DFT results

[Boltzmann equation in r2SCAN+U] CrOF (space group No. 31) (remark: without scattering by spins): lattice thermal conductivity anisotropy κ_max/κ_min at 300 K (r2SCAN+U, BTE) = 1.64, smallest principal value of the lattice thermal conductivity tensor at 300 K from the Boltzmann transport equation with r²SCAN+U = 17.54 W/(m K), κl,avg (300 K, phonon BTE, r2SCAN+U) = 21.37 W/(m K), average κ_lat (r2SCAN+U, 300 K, grain size 50 nm) = 11.1 W/(m K)
[Boltzmann equation in r2SCAN+U] Mn₂TiO₄ (manganese orthotitanate) (space group No. 62) (remark: without scattering by spins): lattice thermal conductivity anisotropy κ_max/κ_min at 300 K (r2SCAN+U, BTE) = 1.98, smallest principal value of the lattice thermal conductivity tensor at 300 K from the Boltzmann transport equation with r²SCAN+U = 1.37 W/(m K), κl,avg (300 K, phonon BTE, r2SCAN+U) = 2.23 W/(m K), average κ_lat (r2SCAN+U, 300 K, grain size 50 nm) = 1.8 W/(m K)
[Boltzmann equation in r2SCAN+U] NiSeO4 (space group Cmcm) (remark: without scattering by spins): lattice thermal conductivity anisotropy κ_max/κ_min at 300 K (r2SCAN+U, BTE) = 1.43, smallest principal value of the lattice thermal conductivity tensor at 300 K from the Boltzmann transport equation with r²SCAN+U = 9.27 W/(m K), average lattice thermal conductivity at 300 K (r2SCAN+U) = 10.86 W/(m K)
[Boltzmann equation in r2SCAN+U] LiNi₂O₄ (space group No. 74) (remark: without scattering by spins): lattice thermal conductivity anisotropy κ_max/κ_min at 300 K (r2SCAN+U, BTE) = 1.26, smallest principal value of the lattice thermal conductivity tensor at 300 K from the Boltzmann transport equation with r²SCAN+U = 23.07 W/(m K), κl,avg (300 K, phonon BTE, r2SCAN+U) = 25.12 W/(m K)